Computed values

At the PBEsol level, the band of the O-H stretch of weakly hydrogen-bonded OH bonded to Si (the higher in wavenumber of 2 such; 2 modes per cell) at the reacting site before the step O-H* + SiMe3(NMe2) → O-SiMe3* + HNMe2 on Q³ α-cristobalite SiO₂(101) surface (4.9 SiOH nm⁻²) (1.6 nm² surface cell) shows an average length of the stretching bonds of 0.979 Å.